## Sr$_{2}$Ni$_{2}$As$_{2}$N in C2/m, (010) surface plane, 5.9 Å thick film
HSE results
density of states within about 0.2 eV of the Fermi level: 0.407 states/eV per atom

## Rb2CdZn2S4 in C2/m, (010) surface, 7.7 Å film
GAM results
computed smallest direct gap: 1.800 eV

## Nb$_{3}$S$_{4}$ in P6$_{3}$/m, F atom occupying a S lattice site (6-fold site), 1 out of 16
SevenNet-0 (machine-learned potential) results
substitution energy: -0.48 eV

## CaPdSnGe in Cmc2$_{1}$
GGA-PBEsol results
volume: 20.7 Å³/atom